First-principles data

## non-crystalline In–Ga–Zn oxide with [In]:[Ga]:[Zn] = 1:3:6, Ga atom (bonded to 4 O; 3.66 Å from the defect) at an O vacancy holding one H (charge -1; as H on metal; the missing O was bonded to 1 Ga and 3 Zn; nearest metals Zn at 1.9 Å, Zn at 2.0 Å, Ga at 2.1 Å, Zn at 2.7 Å and Ga at 2.8 Å)
r²SCAN results
remark: not checked against measurements; a learned potential made the glass; metals trap two of the electrons, and in HSE06 such forms are almost never as stable as charge +1; without the cell's charged background, about 0.2 eV higher per unit of positive charge; with the core hole its sign may differ
Ga 1s BE shift (initial state only) vs. mean Ga BE of the defect-free film: -0.16 eV
initial-state contribution to the Ga 1s binding energy shift, referenced to the same atom with no defect present: -0.18 eV

## Rh atom inserted into amorphous TiSi2O6, charge state q = +1, arithmetic mean over cells
HSE06 on r2SCAN geometries results
remark: not checked against measurements; a learned potential made the glass
migration barrier over 10 Å from the lowest-energy site: 1.24 eV

## w-AlN, substitutional Ta on the Al site (Ta_{Al}), spin-3/2 center with charge -1, near-Cs symmetry
HSE06 results
remark: sensitive to the k-mesh
total net spin on aluminum atoms: 0.61 electrons
total net spin on nitrogen atoms: 0.75 electrons
total net spin on tantalum atoms: 1.65 electrons

## zinc-blende GaAs (F-43m), Se on As's site, charge +1
r²SCAN results
avg. Bader charge (4 Ga sites, 2.6 Å from defect center): 0.71 e
avg. Bader charge (11 As sites, 4.0 Å from defect center): -0.66 e

## amorphous HfO2/monolayer WSe2 stack, Se atom (bonded to 3 W at 2.50 Å; 3.5 Å from the defect's centre; 1.4 Å into the monolayer WSe2 from the other interface) at a Se vacancy (charge -1; spin moment 1 μB; 1.6 Å into the monolayer WSe2 from the interface) in a stack
PBEsol ΔSCF on HSE06+D3(BJ) geometries results
remark: atoms' shifts narrowly missed their lab check; one small model of the interface
Se 3d chemical shift due to initial-state effects, relative to the same atom in the defect-free system: -0.52 eV
final-state contribution to the Se 3d core-level shift relative to the same atom without the defect: 0.06 eV

## Ge4Se3S (P-1), Zn on Ge's site, an ordered alloy, on the 2i site with 1 S + 2 Se neighbours at a mean 2.53 Å
DD-RSH-CAM results
shortest Zn–S separation, defect charge 0: 2.30 Å
off-center distance of the Zn dopant, charge state 0: 0.76 Å
shortest Zn–S separation, defect charge -2: 2.54 Å
off-center distance of the Zn dopant, charge state -2: 0.37 Å

## tetragonal (P42/nmc) Hf0.5Zr0.5O2 with Zn on 6.25% of the cation sites and W on 6.25% of the cation sites, stress-free, one quasi-random Hf14Zr14Zn2W2O64 cell
HSE06 results
remark: not checked against measurements; the tetragonal cell is distorted, and is tetragonal only on average; the cell is held, and may deform if free
mean high-frequency relative permittivity: 4.55

## amorphous In-Ga-Zn oxide (In:Ga:Zn = 1:1:4), Ga atom (bonded to 4 O at 1.83 to 1.87 Å), defect-free, quenched sample 5
HSE06 on r2SCAN geometries results
remark: such values missed their lab check; a learned potential made the glass
⁷¹Ga QCC (C_Q): 8.3 MHz

## CHF3 on GaN(0001), top Ga atoms three-quarters NH2-terminated and one-quarter NH3-terminated, intact molecule, surface coverage 0.95 nm^-2
r2SCAN+rVV10 results
remark: not checked against measurements; the slab has an unscreened polarization field
E_ads (negative for stable adsorption): -0.26 eV

## InP (F-43m, #216), V_In at the P core of the 90° Shockley partial dislocation, Burgers vector 1/6⟨112⟩, line along ⟨110⟩, glide plane (111), core structure: glide set, with the double-period reconstruction, one defect per 16.7 Å of line
HSE06 on r2SCAN geometries results
remark: not checked against measurements; a neighbour fills the vacancy at the core or in the bulk
most stable charge state at the dislocation core with the Fermi level at mid-gap: -1 e
equilibrium charge state q in the bulk for EF = E_VBM + Eg/2: 1 e
ε(+3/+1) − E_VBM in the bulk: 0.39 eV
ε(+1/-3) − E_VBM in the bulk: 1.08 eV

## Mn3 cluster on Ag(111), unreacted with the surface
r2SCAN+rVV10 results
remark: this method missed its lab check
energy of the heaped or upright form relative to the flat-lying form: 1.20 eV

## B diffusion along the Σ7 (321)[-111] symmetric tilt grain boundary in bcc W
PBEsol results
remark: the same calculation in r2SCAN missed its lab check
Em(B_i) along [-111]: 0.88 eV
Em(B_i) along [1-45]: 4.37 eV

## short-circuited Ru/wz-Al0.67Sc0.33N/Ru heterostructure with all layers (0001)-oriented, 10 cation monolayers, zigzag-chain minority-cation order, hcp Ru epitaxially strained to the film, abrupt interfaces, single-domain state
PBEsol with a finer k-mesh on r2SCAN+rVV10 geometries results
remark: the same calculation in r2SCAN+rVV10 missed its lab check; includes any change in the interface's bonding
n-type SBH difference between polarization states (away from minus toward the electrode): -0.28 eV

## YAG (Al5O12Y3), substitutional Ag on the Al site (Ag_{Al}), site 16a, first coordination shell 6 × O, average site–O distance 1.92 Å
r2SCAN with HSE06 band edges results
remark: such peaks were too low in GaN
PL peak position for radiative electron capture by the 0 charge state: 2.21 eV

## N-decorated O vacancy near the interface of amorphous HfO2 on amorphous In2O3, 6.5 angstroms inside the In2O3 (amorphous) from interface 1
r²SCAN results
remark: one site in one model; a lower structure may be missing; the defect moves or rebonds away from this site; includes a wider rearrangement of the stack; an unsure charge correction; its depth differs with its charge; not checked against measurements
N binding energy with EF at the valence band edge of a-In2O3 (free-atom reference, positive = bound): 8.81 eV
Eb(N) at EF = midgap of a-In2O3 (vs. free N atom, Eb > 0 means bound): 7.12 eV
energy released on binding a free N atom, with the Fermi level at the conduction-band minimum of amorphous In2O3: 5.43 eV

## α-cristobalite SiO2(101) with a single-silanol surface concentration of 4.9 × 10¹⁴ cm⁻², reaction Zn-O-H* + LaCp3 → Zn-O-La(C5H5)2* + CpH (next cycle's ligand exchange; following O-H* + ZnMe2 → O-ZnMe* + CH4 and then O-ZnMe* + H2O → O-Zn(OH)* + CH4; the grafted Zn is bonded to one O and one OH of the surface), cell area 1.63 nm²
r2SCAN+rVV10 results
remark: not checked against measurements; other bonds change too
net energy change from isolated reactants to isolated products: -1.02 eV
energy change on going from infinitely separated reactants to surface-bound products, before any desorb: -1.80 eV
energy of desorption of the volatile reaction product: 0.79 eV

## Re_6 cluster on monolayer MoSe2, most stable isomer lying flat on the surface
r2SCAN+rVV10 results
shortest intracluster Re–Re distance: 2.26 Å
distance to the nearest surface Se atom: 2.42 Å
net atomic charge summed over the cluster, Bader method: 0.94 e
net Hirshfeld spin moment of the cluster: 2.7 μB
metal–support adhesion energy of the whole cluster, with the free cluster held in its adsorbed shape (positive if bound): 4.86 eV

## wurtzite AlN with Hf on 6.25% of the cation sites and compensating vacancies on 2.08% of the cation sites, (0001) film at -1% biaxial strain, one quasi-random Al44Hf3N48 cell, uniform polarization reversal through the layered hexagonal structure
r2SCAN+rVV10 results
remark: not checked against measurements
ΔEsw (switching barrier): 423.9 meV per formula unit
energy offset of the reversed-polarization state from the starting state, without dopant migration: 2.9 meV per formula unit
spontaneous polarization Ps (half the switched charge along c): 133.2 μC/cm²

## AlSb (F-43m, #216), Sb substituting for Al at the Al core of a 30° Shockley partial, Burgers vector 1/6⟨112⟩, line along ⟨110⟩, glide plane (111), core structure: glide set, with its core atoms paired along the line, one defect per 17.5 Å of line
HSE06 on r2SCAN geometries results
remark: the same calculation in r2SCAN missed its lab check in Si; includes the potential of a charged line, which depends on the cell
Eb to the dislocation (q = +1, Eb > 0 attractive): 1.11 eV
Eb to the dislocation (q = +2, Eb > 0 attractive): 1.45 eV

## Ge atom inserted into amorphous Ta75Si25, seeded in the largest open-volume sites and relaxed, site-averaged
RPBE on r2SCAN geometries results
remark: the same calculation in r2SCAN missed its lab check; a learned potential made the glass; single hops understate the barrier to diffusion
activation energy of the lowest-barrier elementary jump: 0.73 eV
E_sol at the saddle point of the easiest hop, referenced to bulk Ge: 1.51 eV

## gas-phase dissociation SiCl2(NHtBu) → SiCl2 + NHtBu
CCSD(T)//ωB97X-D3(BJ) results
remark: not checked against measurements
bond dissociation energy at 0 K: 2.55 eV

## gaseous Zr(SiH3)(NMe2)3, name: tris(dimethylamido)(silyl)zirconium
ωB97M-V without VV10//ωB97X-D3(BJ) results
remark: not checked against measurements
mean static electronic polarizability ⟨α⟩: 27.8 Å³

## the aqueous conversion of [Te(C2H3O2)(OH)3(H2O)] (distorted square pyramidal, singlet, ligand bound by 1 carboxyl O) to [Te(C2H3O2)(OH)3] (seesaw, singlet, ligand bound by 1 carboxyl O), balanced by liquid water; ligand, in any protonation state: acetate
r2SCAN-D4/SMD//B3LYP-D4 with no outer waters results
remark: not checked against measurements
standard Gibbs free energy change at 25 °C: -3.4 kJ mol⁻¹

## the reaction H2* + Br* → HBr* + H* on Al-terminated D023-ZrAl3(110)
r2SCAN+rVV10//rev-vdW-DF2 results
remark: not checked against measurements
energy of reaction with all species adsorbed separately: 1.46 eV